Computed values

[DFT (r2SCAN)] SrFeO2F (Ima2): calculated density = 5.20 g/cm3, energy relative to competing phases = 74 meV per atom, cohesion energy = 5.32 eV per atom
[DFT (PBE)] Ca2MoN3 (C2/m): calculated density = 3.59 g/cm3, energy relative to competing phases = 113 meV per atom, cohesion energy = 5.19 eV per atom
[DFT (PBE)] hafnium(II) chloride (Pnma): calculated density = 5.35 g/cm3, energy relative to competing phases = 100 meV per atom, cohesion energy = 4.60 eV per atom
[DFT (r2SCAN)] SrCr2S4 (Imma): calculated density = 3.63 g/cm3, cohesion energy = 4.30 eV per atom
[DFT (r2SCAN)] Pd3Pb2S2 (Pmmn): calculated density = 9.04 g/cm3, energy relative to competing phases = -20 meV per atom, cohesion energy = 3.90 eV per atom, DOS at E_F = 0.20 per eV per atom; vs experiment: Pd3Pb2S2 (laflammeite, monoclinic): density 9.41 g/cm³ (natural mineral, calculated from X-ray cell)
[r2SCAN+rVV10] Nb3Co3Sb4 (I-43d): calculated density = 9.13 g/cm3, energy relative to competing phases = 234 meV per atom, cohesion energy = 4.78 eV per atom
[r2SCAN+U] RbCrCl3 (I4/mcm): calculated density = 3.18 g/cm3
[DFT (r2SCAN)] Cd3C2O5(CO3)2 (C2): calculated density = 4.48 g/cm3, energy relative to competing phases = 66 meV per atom, cohesion energy = 5.02 eV per atom
[r2SCAN+D4] CH2SCl4 (P-1): calculated density = 2.03 g/cm3
[DFT (r2SCAN)] Cu3Ni4O7 (R3): calculated density = 6.96 g/cm3, energy relative to competing phases = 89 meV per atom, cohesion energy = 4.49 eV per atom
[r2SCAN+rVV10] Sn2(BF4)ClF2 (C2/m): calculated density = 4.11 g/cm3, energy relative to competing phases = 31 meV per atom, cohesion energy = 4.49 eV per atom
[r2SCAN+rVV10] CsTiI3 (P63/mmc): calculated density = 4.80 g/cm3, energy relative to competing phases = -38 meV per atom, cohesion energy = 3.32 eV per atom